r²SCAN run on B1 HfC, neutral Cᵢ, supercell of 32 atoms finished: maximum atomic displacement in the host lattice = 0.330 Å